Simulation summary

formula  space group  system  method  remark  result
silicon dioxide (SiO2)  No. 152  decohesion between adjacent (01-12) planes, α-quartz, O/Si termination pair, cut between layers 0.23 Å apart  r2SCAN meta-GGA  not checked against measurements; a lower magnetic state may have been missed; may depend on the slab's thickness; the slab may have begun to change phase, so it may depend on the thickness; the clean faces are a reconstruction, which may need heat to form; the indices depend on the axes' setting, which may be turned 180° about c from the usual one  Griffith work of fracture after relaxation in a 1×1 in-plane cell (both fracture surfaces together) 2.65 J m-2
monoclinic HfO2(010) film with Mo(110) top and bottom electrodes and 5.6 × 10¹⁴ cm⁻² of extra oxygen  -  O atom (bonded to 3 Hf at 2.06 to 2.17 Å and 1 Mg at 2.28 Å; bonded to the added Mg; 4.4 Å into the monoclinic HfO2(010) from the electrode's outer plane) at Mg on Hf's site (3.2 Å into the monoclinic HfO2(010) from the electrode's outer plane) in a stack  LAK ΔSCF on r2SCAN geometries  atoms' shifts narrowly missed their lab check; one small model of the interface; the shift's zero is unsure by a few tenths of an eV  O 1s binding energy shift referenced to the average in defect-free monoclinic HfO2(010) at 3–5.5 Å from the metal -0.38 eV
m-hafnium dioxide  -  Zr–Ti defect pair (Zr_Hf–Ti_Hf), charge +1, spin 1/2, about C1 symmetry, nucleus: Zr with 7 O at 2.03 to 2.24 Å, part of the defect, 2.24 Å from the atom with the most spin  DD-PBE0 on HSE06 geometries  -  atomic spin population (Voronoi partitioning) -0.011 electrons
adsorbate-free Cu(100)  -  surface Cu atom (bonded to H and 8 Cu; level with the adsorbate-free surface's top heavy atom; one of 4 alike) beside reacted HBr (split into Br (on Cu) and H (on Cu)), coverage 0.99 × 10¹⁴ cm⁻²  PBEsol ΔSCF on r2SCAN+rVV10 geometries  other products may be lower  Cu 2p3/2 core-level binding energy (CLBE, Fermi-level reference, aligned to one measured peak) 932.64 eV; ΔBE(Cu 2p3/2) vs. the substrate peak -0.17 eV
Ru  P63/mmc  B-H pair (interstitial B and interstitial H), 96-site supercell, 4.26 Å apart, sharing no host neighbours, B beside 6 Ru, H beside 6 Ru  RPBE on rescaled r2SCAN geometries  not checked against measurements  pair binding energy (positive when binding is favorable) 0.021 eV
reconstructed a-Al2O3 surface with OH  -  recoil ejection of H from the surface, one trajectory with 6.896 eV imparted along the outward normal to the topmost atom, H, held to the surface by 1 H-O bond, 1.11 nm² surface cell at 0 K  r2SCAN molecular dynamics  a learned potential made the glass  spin moment inside the atomic spheres of the hydrogen at 1.53 fs 0.00 μB; spin moment inside the atomic spheres of the hydrogen at 3.38 fs 0.00 μB; spin moment inside the atomic spheres of the hydrogen at 6.3 fs 0.27 μB; spin moment inside the atomic spheres of the hydrogen at 11.68 fs 0.36 μB; spin moment inside the atomic spheres of the hydrogen at 19.29 fs 0.38 μB
ClF3 adsorbed on Si(111), with one CH3 on each top Si atom  -  coverage 0.87 per nm², reacted: split into FCl (unbound), CH3F (with CH3 from the surface, unbound) and F (on Si), 2 Cl-F bonds opened  ωB97M-V//r2SCAN+rVV10  not checked against measurements  energy change on reactive adsorption of the gas-phase molecule (negative if exothermic) -5.01 eV
the reaction Si2H6* → SiH3SiH2* + H* on Si-terminated tetragonal MoSi2(112) precovered with 6.5 Br per nm²  -  1.24 nm² cell  RPBE//rev-vdW-DF2  the layer has a lower arrangement that the search missed; the surface itself rearranges; it binds differently on the clean surface  TS energy shift, covered minus clean surface, gas-referenced 1.44 eV